{"compound": "P63/mmc SrCuAs(10-10) on Pm-3m SrTiO3(100)", "method": "r2SCAN+rVV10 with HSE06 band edges", "Ev(SrCuAs) - Ev(SrTiO3) [eV]": 3.46, "Ec(SrCuAs) - Ec(SrTiO3) [eV]": 0.650}
{"compound": "BaSiF6 (11-20) on CaO (100)", "method": "r2SCAN+rVV10 with HSE06 band edges", "Ev(BaSiF6) - Ev(CaO) [eV]": -4.44, "Ec(BaSiF6) - Ec(CaO) [eV]": 0.565}
{"compound": "InBO3 (10-14) on Sr4As2O (001)", "method": "r2SCAN+rVV10 with HSE06 band edges", "Ev(InBO3) - Ev(Sr4As2O) [eV]": -2.86, "Ec(InBO3) - Ec(Sr4As2O) [eV]": 0.151}
{"compound": "ThO2 (111) on AlP (111)A, coincidence cell 2", "method": "r2SCAN+rVV10 with HSE06 band edges", "Ev(ThO2) - Ev(AlP) [eV]": -3.15, "Ec(ThO2) - Ec(AlP) [eV]": 0.612}
{"compound": "R3m KNO3(11-20) on I-42d AgAlTe2(101)", "method": "r2SCAN+rVV10 with HSE06 band edges", "Ev(KNO3) - Ev(AgAlTe2) [eV]": -3.48, "Ec(KNO3) - Ec(AgAlTe2) [eV]": -0.385}
{"compound": "Ba2Bi2O5 (100) on hexagonal ZnS (10-10) [4H polytype]", "method": "r2SCAN+rVV10 with HSE06 band edges", "Ev(Ba2Bi2O5) - Ev(ZnS) [eV]": 0.476, "Ec(Ba2Bi2O5) - Ec(ZnS) [eV]": -0.237}
{"compound": "BaWO4 (001) on LiF (100)", "method": "r2SCAN+rVV10 with HSE06 band edges", "Ev(BaWO4) - Ev(LiF) [eV]": 1.39, "Ec(BaWO4) - Ec(LiF) [eV]": -4.24}
{"compound": "MgS (100) on LiOH (001)", "method": "r2SCAN+rVV10 with HSE06 band edges", "Ev(MgS) - Ev(LiOH) [eV]": 2.94, "Ec(MgS) - Ec(LiOH) [eV]": 0.591}
{"compound": "CaTiO3 (010) on ZnSnP2 (100)", "method": "r2SCAN+rVV10 with HSE06 band edges", "Ev(CaTiO3) - Ev(ZnSnP2) [eV]": -2.44, "Ec(CaTiO3) - Ec(ZnSnP2) [eV]": -0.228}
{"compound": "BaCu2O2 (001) on LaCuOSe (102)", "method": "r2SCAN+rVV10 with HSE06 band edges", "Ev(BaCu2O2) - Ev(LaCuOSe) [eV]": -0.726, "Ec(BaCu2O2) - Ec(LaCuOSe) [eV]": -0.766}
{"compound": "SrS2 (112) on SiO2 (100) [P4_12_12]", "method": "r2SCAN+rVV10 with HSE06 band edges", "Ev(SrS2) - Ev(SiO2) [eV]": 4.75, "Ec(SrS2) - Ec(SiO2) [eV]": -0.435}
{"compound": "Cu2CdSiTe4 (001) on NiO (100)", "method": "r2SCAN+rVV10 with HSE06 band edges", "Ev(Cu2CdSiTe4) - Ev(NiO) [eV]": 1.70, "Ec(Cu2CdSiTe4) - Ec(NiO) [eV]": -1.79}
{"compound": "BaO (100) on BeSe (110)", "method": "r2SCAN+rVV10 with HSE06 band edges", "Ev(BaO) - Ev(BeSe) [eV]": 1.88, "Ec(BaO) - Ec(BeSe) [eV]": 1.77}
{"compound": "ZnP2 (001) on BaS (100)", "method": "r2SCAN+rVV10 with HSE06 band edges", "Ev(ZnP2) - Ev(BaS) [eV]": 0.891, "Ec(ZnP2) - Ec(BaS) [eV]": -0.0497}
{"compound": "Im-3 IrP3(110) on Pnma Sb2S3(100)", "method": "r2SCAN+rVV10 with HSE06 band edges", "Ev(IrP3) - Ev(Sb2S3) [eV]": 1.27, "Ec(IrP3) - Ec(Sb2S3) [eV]": 0.176}
{"compound": "Pca21 HfO2(100) on P2/c InTaO4(010)", "method": "r2SCAN+rVV10 with HSE06 band edges", "Ev(HfO2) - Ev(InTaO4) [eV]": 0.0684, "Ec(HfO2) - Ec(InTaO4) [eV]": 0.750}
{"compound": "Pbam PbZrO3(100) on P213 RuSi(110)", "method": "r2SCAN+rVV10 with HSE06 band edges", "Ev(PbZrO3) - Ev(RuSi) [eV]": -1.10, "Ec(PbZrO3) - Ec(RuSi) [eV]": 1.74}
{"compound": "NaCl (100) on CeO2 (110), coincidence cell 2", "method": "r2SCAN+rVV10 with HSE06 band edges", "Ev(NaCl) - Ev(CeO2) [eV]": -1.09, "Ec(NaCl) - Ec(CeO2) [eV]": 2.12}
{"compound": "PbS (100) on CaHCl (001)", "method": "r2SCAN+rVV10 with HSE06 band edges", "Ev(PbS) - Ev(CaHCl) [eV]": 2.75, "Ec(PbS) - Ec(CaHCl) [eV]": -1.73}
{"compound": "InSb (110) on SrAl4O7 (001)", "method": "r2SCAN+rVV10 with HSE06 band edges", "Ev(InSb) - Ev(SrAl4O7) [eV]": 2.99, "Ec(InSb) - Ec(SrAl4O7) [eV]": -2.51}
{"compound": "hexagonal CdS (10-10) on DyCl3 (001)", "method": "r2SCAN+rVV10 with HSE06 band edges", "remark": "4f levels left out", "Ev(CdS) - Ev(DyCl3) [eV]": 1.55, "Ec(CdS) - Ec(DyCl3) [eV]": -1.04}
{"compound": "Si2CN4 (100) on ZrGeO4 (001)", "method": "r2SCAN+rVV10 with HSE06 band edges", "Ev(Si2CN4) - Ev(ZrGeO4) [eV]": 1.89, "Ec(Si2CN4) - Ec(ZrGeO4) [eV]": 1.84}
{"compound": "BiO2 (11-1) on RbH (110)", "method": "r2SCAN+rVV10 with HSE06 band edges", "Ev(BiO2) - Ev(RbH) [eV]": -1.62, "Ec(BiO2) - Ec(RbH) [eV]": -3.21}
{"compound": "ZnGeAs2 (110) on CuGaSe2 (110)", "method": "r2SCAN+rVV10 with HSE06 band edges", "Ev(ZnGeAs2) - Ev(CuGaSe2) [eV]": 0.462, "Ec(ZnGeAs2) - Ec(CuGaSe2) [eV]": 0.119}